First-principles data

formula & symmetry & case & theory & remark & result \\
\hline
the gas-phase addition MoO2(acac)2 + N2H4 → MoO(NH2NH)(acac)2(OH) & - & acac: acetylacetonate & PBE0-D3(BJ)//ωB97X-D3(BJ) & not checked against measurements; part of the path wasn't followed, so the barrier may be higher & activation enthalpy at 298 K relative to the separated reactants on the singlet surface 98.2 kJ mol⁻¹ \\
O_i point defect near the interface of a-HfO$_{2}$ on a-InGaZnO$_{4}$ & - & 0.7 Å into the amorphous InGaZnO4 from interface 1, bonded to 1 In + 1 O at charge +1, bonded to 1 Ga + 1 In + 1 Zn at charge -2, Fermi level at the VBM of amorphous InGaZnO4, against O2 molecules & HSE06 & one site in one model; the defect moves or rebonds away from this site; its depth differs with its charge; not checked against measurements & formation energy (q = -1) 3.64 eV \\
clean (100) facet of TiC & - & ordered monolayer of the thiol C12H26S (R-SH → RS* + ½ H2, R = dodecyl), 5.36 molecules/nm², 1 per cell & optB88-vdW on rev-vdW-DF2 geometries & this kind of calculation missed its lab check; such changes were mostly too negative; noisy by about 0.05 eV & coating-induced work function change -2.09 eV \\
ZnO in the zinc blende structure with S on 4.17% of anion sites & - & supercell of Zn$_{48}$O$_{46}$S$_{2}$, σ$_{ij}$ = 0 for all components & r²SCAN+rVV10 & not checked against measurements & lattice parameter a 4.571 Å \\
a-In-Ga-O (cation ratio In:Ga = 1:5) & - & Ga atom (with a share of the trapped electrons; neighbours O at 1.94, 2.00, 2.01 and 2.20 Å; nearest metal Ga at 2.54 Å; 3.38 Å from the defect) at interstitial H (charge -1; as a hydroxyl; nearest metals Ga at 2.4 Å, Ga at 2.5 Å, Ga at 2.5 Å, Ga at 2.7 Å and Ga at 2.8 Å) & r2SCAN & not checked against measurements; a learned potential made the glass; metals trap two of the electrons, and in HSE06 such forms are almost never as stable as charge +1; without the cell's charged background, about 0.2 eV higher per unit of positive charge; with the core hole its sign may differ & initial-state Ga 1s core-level binding energy shift relative to the Ga average in the defect-free film 0.24 eV; initial-state chemical shift of the Ga 1s XPS binding energy from the same atom's defect-free value -0.08 eV \\
Al2SbAs & P-4m2 & C on As's site, an ordered alloy, in the growth that favours it most, with chemical potentials relative to the elements of 0 eV for C and -0.82 eV for As & r²SCAN+rVV10 with HSE06 band edges + a hydrogenic model with r²SCAN's band mass & not checked against measurements & formation energy E$_{f}$ of the defect with charge 0 for a Fermi level at the top of the valence band 2.07 eV \\
amorphous InGaZnO_x (In/Ga/Zn molar ratio 2/1/1) & - & In atom (bonded to 6 O; 3.38 Å from the defect) at an O vacancy (charge +2; the missing O was bonded to 2 In and 1 Ga; nearest metals In at 2.0 Å, In at 2.3 Å, Ga at 2.5 Å, In at 3.1 Å and In at 3.4 Å) & LAK on r²SCAN geometries & such values missed their lab check, which had only other elements; a learned potential made the glass; includes a lasting rearrangement of the glass & C_Q (e²qQ/h) of ¹¹⁵In 173 MHz \\
Al$_{3}$Ru$_{2}$ & I4/mmm & Ar bound to the Al vacancy, lowest-energy Al site, Ar coordinated by 5 Ru and 9 Al & r2SCAN & - & QTAIM atomic charge q(Ar) -0.29 e; V$_{Bader}$(Ar) 14.1 Å^3 \\
subsurface interstitial N under the Si-terminated NbSi2(10-12) surface & - & 1.0 N atoms/nm², most stable site up to 2.15 Å deep & rev-vdW-DF2 & this method missed its lab check on pure metals & nitrogen absorption energy (gas reference: NH$_{3}$ minus 3/2 H$_{2}$, negative for exothermic uptake) 0.88 eV; energy relative to adsorbed N 1.33 eV \\
CuAu-I ordered InGaAs2 & P-4m2 & Pd on Ga's site, net spin 1 μB at charge 0 and 0 μB at charge -1 & HSE06 + one-dimensional multiphonon theory & from an extrapolated curve; such values missed their lab check badly, and real capture can be far faster & direct nonradiative multiphonon hole capture cross section at T = 300 K, initial charge state -1 1.4e-14 cm²; direct nonradiative multiphonon hole capture cross section at T = 150 K, initial charge state -1 2.6e-15 cm²; direct nonradiative multiphonon hole capture cross section at T = 450 K, initial charge state -1 2.5e-14 cm²; hole capture coefficient C$_{p}$ at 300 K by direct multiphonon capture, initial charge state -1 2.4e-07 cm³/s; E$_{a}$(σ$_{p}$) near 300 K, q = -1 before capture 0.05 eV \\
amorphous In-Zn oxide (In:Zn = 1:3) & - & In atom (neighbours O at 2.08, 2.10, 2.17 and 2.27 Å; H at 1.81 Å; nearest metal Zn at 3.22 Å; 1.81 Å from the defect) at an O vacancy holding two H (charge +2; as one H on metal and a hydroxyl; the missing O was bonded to 1 In and 3 Zn; nearest metals In at 1.9 Å, Zn at 2.2 Å, Zn at 2.2 Å, Zn at 2.3 Å and In at 3.3 Å) & HSE06 on r²SCAN geometries & such values missed their lab check, which had only other elements; a learned potential made the glass & C_Q (e²qQ/h) of ¹¹⁵In -272 MHz; asymmetry η$_{Q}$ of the quadrupole coupling tensor 0.12 \\
zinc-blende GaAs & F-43m & W on Ga's site, charge 0, spin 1/2, about D2d symmetry, nucleus: As with 1 W at 2.45 Å and 3 Ga at 2.47 Å, 2.45 Å from the atom with the most spin, mean of 4 alike & r²SCAN on HSE06 geometries & the ground state is unsure & eQV_zz/h at the ⁷⁵As nucleus -70.6 MHz; integrated spin magnetization in the atom's Voronoi volume 0.001 electrons \\
amorphous InGaZnO_x (In/Ga/Zn molar ratio 1/4/1) & - & O atom (bonded to 1 In and 2 Ga at 1.82 to 2.10 Å) (the higher in coupling of 2 such), melt-quench model no. 4, without defects & r2SCAN & such values missed their lab check; a learned potential made the glass & ¹⁷O NMR quadrupolar coupling parameter C_Q 6.19 MHz; asymmetry η$_{Q}$ of the quadrupole coupling tensor 0.29 \\
the gas-phase dissociative ionization e⁻ + PH2(hmds) → PH2 + hmds⁺ (rearranged) + 2 e⁻ & - & hmds: bis(trimethylsilyl)amido & r²SCAN-D4//ωB97X-D3(BJ) & not checked against measurements & 0 K thermochemical limit for the reaction 8.83 eV \\
zirconium (Zr) & P6$_{3}$/mmc & cleavage fracture on (10$\bar{1}$1) planes, cleaved between atomic layers spaced 2.06 Å apart & r2SCAN & r2SCAN probably overstates the clean faces' magnetism & rigid decohesion energy at an opening of 0.15 Å 0.057 J m-2; rigid decohesion energy at an opening of 0.3 Å 0.203 J m-2; rigid decohesion energy at an opening of 0.45 Å 0.398 J m-2; rigid decohesion energy at an opening of 0.6 Å 0.602 J m-2; rigid decohesion energy at an opening of 0.8 Å 0.889 J m-2; rigid decohesion energy at an opening of 0.99 Å 1.172 J m-2 \\
ordered Hf$_{0.5}$Zr$_{0.5}$O$_{2}$ & Pc & F-on-O substitution next to a W-on-Hf substitution (F$_\text{O}$–W$_\text{Hf}$), polar orthorhombic phase, Hf and Zr in alternate (001) planes, charge +1, spin 1, on the O site with 2 Hf and 1 Zr at a mean 2.11 Å, about C1 symmetry, nucleus: W with 6 O at 2.02 to 2.22 Å and 1 F at 2.14 Å, part of the defect and with the most spin & HSE06 & transition-metal guests' couplings missed their lab check; much of the isotropic part may be the PAW potential's error; the PAW potential made test molecules' isotropic parts too large; the orbital term is left out, and may be large; the isotropic part lacks core polarization; in a test radical the isotropic part was over 25% off the all-electron value & principal ¹⁸³W hyperfine coupling constant (smallest in magnitude) -171 MHz; ¹⁸³W hyperfine tensor principal value of intermediate magnitude -196 MHz; tungsten-183 hyperfine interaction tensor eigenvalue of greatest magnitude -203 MHz \\
polar orthorhombic (Pca21) HfO2 with Sc on 6.25% of the cation sites and H on 3.12% of the anion sites & - & stress-free, one quasi-random Hf30Sc2O62H2 cell & HSE06 & - & mean static dielectric constant at fixed strain 20.4; ε$_{11}$^S (static, a = long axis) 18.1; static dielectric tensor component ε$_{22}$ at constant strain 21.6; static dielectric constant along the polar c axis at fixed strain 21.6 \\
sapphire (alumina) & - & Ca-on-Al substitution next to a Hf-on-Al substitution (Ca$_\text{Al}$–Hf$_\text{Al}$), charge -1, spin 1/2, about C3 symmetry, nucleus: Al with 6 O at 1.84 to 2.01 Å, 3.52 Å from the atom with the most spin, mean of 3 alike & DD-PBE0 on HSE06 geometries & the isotropic part lacks core polarization & ²⁷Al isotropic hyperfine coupling constant 2.92 MHz; ²⁷Al dipolar hyperfine coupling b (A$_{∥}$ = a$_{iso}$ + 2b) 0.58 MHz \\
Si(100)-(2×1) with a monolayer of hydrogen (one H on every dimerized Si) & - & reaction Si-H* + SiH2(NHtBu)2 → Si-NHtBu* + SiH3(NHtBu) (ligand's swap with surface hydrogen), slab area 1.18 nm² per cell & r²SCAN+rVV10 & - & saddle-point distance R(Si···N) of the bond formed in the reaction 1.90 Å; saddle-point distance R(Si···H) of the bond formed in the reaction 1.70 Å; saddle-point distance R(Si···H) of the bond broken in the reaction 1.94 Å; saddle-point distance R(Si···N) of the bond broken in the reaction 1.97 Å \\
the gas-phase protolysis Ta(CH3)3Cl2 + N2H4 → Ta(NH2NH)(CH3)3Cl + HCl & - & - & CCSD(T)//ωB97X-D3(BJ) & the same calculation in ωB97M-V missed its lab check on transition metals' reaction enthalpies & Δ$_{r}$H(298 K) 2.7 kJ mol⁻¹ \\
Co at the coherent Ir(111)/Ru(0001) interface & - & solute replaces Ir, solute–interface distance 1.1 Å, concentration 1 atom per 0.77 nm², surface meshes matched 1:1, azimuthal rotation 0°, epitaxial strains in Ru of 0.5% and 0.5% & r2SCAN & not checked against measurements; an idealized interface, with no sites tried inside the Ru & E$_{seg}$ relative to a substitutional site in bulk Ir (negative if bound) 0.32 eV \\
α-cristobalite SiO2(101) with 4.9 single silanols per nm² & - & N atom (in a molecule with no bond to the surface; bonded to B and 2 C; accepting an H bond from O; one of 3 alike) of intact adsorbed B(NMe2)3, coverage 0.61 per nm² & PBEsol ΔSCF on r²SCAN+rVV10 geometries & its lab check passed, but had no case like this & BE(N 1s) relative to E$_{vac}$ of the surface prior to adsorption (single-line experimental calibration) 404.64 eV \\
β-Ga2O3 & C2/m & Hg on Ga's site, charge 0, spin 1/2, on the Ga site with 6 O at a mean 2.00 Å, about C1 symmetry, nucleus: Hg with 6 O at 2.10 to 2.40 Å, part of the defect and with the most spin & DD-PBE0 on HSE06 geometries & - & integrated spin magnetization in the atom's Voronoi volume 0.262 electrons \\
P-3m1 HfS$_{2}$ doped with 1.7×10^21 cm^-3 V on Hf sites (11.1% substitution) & - & bulk layered material, ordered neutral dopants, lattice constants fixed at pristine r2SCAN+rVV10 values, SOC neglected & TASK on r²SCAN+rVV10 geometries & not checked against measurements; one dopant per cell can't show mixed charge states & number of free charge carriers in the host bands per impurity atom 0.00 \\